Calculated properties

At the rVV10 level, SiTeBr$_2$ (space group C2/m) shows a unit-cell parameter a of 15.11 Å, a lattice constant b of 3.424 Å, a c-axis length of 9.812 Å, a density of 4.551 g/cc, a nearest-neighbor distance averaged over all atoms of 2.532 Å and a lattice angle β of the conventional cell of 114.9 deg.

According to PBE, SnSi$_3$O$_8$ (space group Pmm2) (+2% uniaxial deformation along [001]) has a unit-cell parameter a of 6.174 Å, a lattice constant b of 6.182 Å, a c-axis length of 5.797 Å, a density of 4.968 g/cc, a nearest-neighbor distance averaged over all atoms of 1.826 Å and a shortest Si nearest-neighbour distance of 1.725 Å.

According to rev-vdW-DF2, WMoSe4 (space group P-3m1) (at 1.5 GPa) has a unit-cell parameter a of 3.286 Å, a c-axis length of 25.56 Å, a density of 8.278 g/cc, a nearest-neighbor distance averaged over all atoms of 2.537 Å, a shortest Mo nearest-neighbour distance of 2.533 Å and a maximum distance from Mo to its first-shell neighbors of 2.533 Å.

At the PBE level, monoclinic Cs2LaYZn2Te6 (space group C2/m, monoclinic) shows a unit-cell parameter a of 17.29 Å, a lattice constant b of 4.518 Å, a c-axis length of 11.99 Å, a density of 4.927 g/cc, a nearest-neighbor distance averaged over all atoms of 2.977 Å and a lattice angle β of the conventional cell of 90.61 deg.

According to r2SCAN, WMoO$_6$ (space group P4cc) has a unit-cell parameter a of 5.197 Å, a c-axis length of 8.036 Å, a density of 5.750 g/cc, a nearest-neighbor distance averaged over all atoms of 1.812 Å, a shortest Mo nearest-neighbour distance of 1.707 Å and a maximum distance from Mo to its first-shell neighbors of 1.895 Å.

At the PBE+D3(BJ) level, gray selenium (Se) (+0.8% uniaxial deformation along [11$\bar{2}$0]) shows a unit-cell parameter a of 4.042 Å, a c-axis length of 5.136 Å, a density of 5.388 g/cc, a nearest-neighbor distance averaged over all atoms of 2.446 Å, a shortest Se nearest-neighbour distance of 2.446 Å and a maximum distance from Se to its first-shell neighbors of 2.448 Å. When unstrained Se (hexagonal, P3121) is measured, a = 4.364, c = 4.959 Å (299 K, X-ray diffraction) and the density is 4.8 g/cm³ (300 K).

At the PBEsol level, SbGa2BN4 (space group Cm) (at 5 GPa) shows a unit-cell parameter a of 11.30 Å, a lattice constant b of 2.966 Å, a c-axis length of 5.469 Å, a density of 6.424 g/cc, a nearest-neighbor distance averaged over all atoms of 1.781 Å and a mean distance d$_{avg}$ of the 4 nearest atoms from the Sb site of 2.124 Å.

According to PBE, K2BaSi4 (space group Ima2) (+0.75% biaxial strain in the (001) plane) has a unit-cell parameter a of 10.11 Å, a lattice constant b of 19.34 Å, a c-axis length of 8.916 Å, a density of 2.498 g/cc, a nearest-neighbor distance averaged over all atoms of 2.810 Å and a shortest Si nearest-neighbour distance of 2.407 Å.

According to PBE, Al5GaAs4Sb2 (space group P1) (-2% biaxial strain in the (100) plane) has a unit-cell parameter a of 7.254 Å, a lattice constant b of 7.080 Å, a c-axis length of 7.080 Å, a density of 4.148 g/cc, a nearest-neighbor distance averaged over all atoms of 2.500 Å and a shortest As nearest-neighbour distance of 2.472 Å.

According to PBEsol, NbMoN$_2$ (space group P3m1) (at 8 GPa) has a unit-cell parameter a of 3.037 Å, a c-axis length of 5.959 Å, a density of 7.566 g/cc, a nearest-neighbor distance averaged over all atoms of 1.939 Å, a shortest N nearest-neighbour distance of 1.918 Å and a maximum distance from N to its first-shell neighbors of 2.052 Å.

According to PBEsol, wurtzite SiGe (space group P6$_3$mc) (+2.4% uniaxial deformation along [11$\bar{2}$0]) has a unit-cell parameter a of 3.905 Å, a c-axis length of 6.425 Å, a density of 3.885 g/cc, a nearest-neighbor distance averaged over all atoms of 2.395 Å, a shortest Si nearest-neighbour distance of 2.395 Å and a maximum distance from Si to its first-shell neighbors of 2.415 Å.

At the r2SCAN level, NbW$_3$C$_2$N$_2$ (space group Pmm2) (+2% (001) biaxial strain) shows a unit-cell parameter a of 2.986 Å, a lattice constant b of 5.800 Å, a c-axis length of 5.003 Å, a density of 13.35 g/cc, a nearest-neighbor distance averaged over all atoms of 2.197 Å and a shortest C nearest-neighbour distance of 2.158 Å.